Simulation summary

Task: estimate the r2SCAN molecular dynamics result for the recoil ejection of TiO from the surface of initially bare TiN(100), then modified (N replaced by 2 O: 2.8 per nm²) (kick along the outward normal to the group TiO as a whole, which has 3 Ti-N and 2 Ti-O bonds to the surface and whose Ti lies 1.64 Å below the highest atom, 0.71 nm² cell at 0 K, one trajectory after a recoil of 6.981 eV).
Answer: maximum magnitude of the restoring force acting on the outgoing TiO 3.58 eV/Å, outward z-displacement of TiO at the point of maximum force 0.930 angstrom, off-normal angle of the TiO trajectory as it gets clear of the surface 0 deg, translational kinetic energy of TiO parallel to the surface at the moment of escape 0.00 eV, KE_rot + KE_vib of TiO as it clears the surface 0.00 eV and slab KE as the TiO fragment clears the surface 0.29 eV